First-principles data

We ran DFT-LDA on AgSO₄ (space group I-4, no. 82) and found that its cell volume per atom is 12.8 Å³ per atom.

When a gallium-on-tin substitution (9-fold site) in Ca₃Ni₂Sn₄ (space group C2/m, no. 12) (sublattice concentration 1/16) is calculated with r²SCAN+rVV10, the average DOS within approximately ±0.4 eV of the Fermi level is 0.483 states/eV per atom.

When a neutral antimony monovacancy (site 1 of 6) in In₅Ga₂AsSb₆ (space group P1, no. 1) (pure-element reservoirs, 28-atom supercell) is calculated with HSE06 hybrid DFT (remark: doubtful: it includes the strain energy of another functional's geometry), the E_f is 3.29 eV.

When the (11-20) surface of Cd2SSe (space group P3m1) (8.4 Å film) is calculated with DFT-LDA (remark: doubtful: it includes the strain energy of another functional's geometry), the γ_surf is 0.41 J m-2.

We ran DFT (PBEsol) on the (110) surface of Y3Ru2Au (space group P4/mmm) (12.0 Å film) and found that its workfunction is 3.65 eV.

When a neutral germanium self-interstitial in Ba₂GeO₂Te₂ (space group P2₁/m, no. 11) (pure-element reservoirs, 28-atom supercell) is calculated with HSE06 hybrid DFT (remark: doubtful: it includes the strain energy of another functional's geometry), the E_f is 2.88 eV.

We ran DFT (PBEsol) on a slab cut parallel to the (10-10) plane of Ca₂MgRh₃ (with a thickness of about 10 Å, orientation given in the ordered crystal's own axes) and found that its average DOS within approximately ±0.2 eV of the Fermi level is 0.831 states/eV per atom.

When Mg₄La₂PdAu (space group Amm2, no. 38) is calculated with OFR2, the average DOS within approximately ±0.4 eV of the Fermi level is 0.622 states/eV per atom.

We ran DFT (PBEsol) on a (100) slab of InGaSSe (space group Pmn2₁, no. 31) (film 7.8 angstroms in thickness) and found that its electron affinity (EA) is 4.66 eV.

We ran HSE06 hybrid DFT on Cd₇HgS₆Se₂ (space group P3m1, no. 156) and found that its computed maximum bandgap in the neighbourhood of the Fermi energy is 1.165 eV and its computed energy gap between occupied and unoccupied states is 1.165 eV.

When a (100) slab of GaAl₄As₄Sb (space group I-4m2, no. 119) (film 4.1 angstroms in thickness) is calculated with HSE06 hybrid DFT, the average nearest-neighbor distance is 2.415 Å, the slab thickness between the outermost nuclei is 3.394 Å and the minimum distance between any two atoms is 2.385 Å.

When a (0001) slab of Mg₆Ir₂Ag (space group P-3m1, no. 164) (film 8.5 angstroms in thickness) is calculated with optB86b-vdW, the workfunction is 3.41 eV.

We ran DFT (PBEsol) on Ba2LaCo2TaO8 (space group P4/mmm) and found that its average DOS within approximately ±0.4 eV of the Fermi level is 0.431 states/eV per atom, its spin polarization near the Fermi level is -74.72 % and its largest single-site spin moment (m_max) is 2.040 μB.

We ran HSE06 hybrid DFT on a (010) slab of K₂Se₅ (space group C2/m, no. 12) (film 12.4 angstroms in thickness) and found that its E_vac − E_VBM is 4.78 eV.

When the (110) surface of OsRuP4 (space group P2/m) (7.5 Å film) is calculated with HSEsol+SOC (remark: doubtful: it includes the strain energy of another functional's geometry), the γ_surf is 2.04 J m-2.

When Gd substituting for V (9-fold site) in β-V2O5 (space group P21/m) (1 in 8) is calculated with rVV10 (remark: doubtful), the substitution energy E_sub is -0.33 eV.